First-principles data

chalcopyrite ZnSnP2 (space group I-42d) | r²SCAN | band centre from the valence band top (filled shells, P 3p) -2.92 eV
Tl2IBr3 (space group Ibam) | r2SCAN+rVV10 | band centre from the valence band top (filled shells, Br 4p) -1.80 eV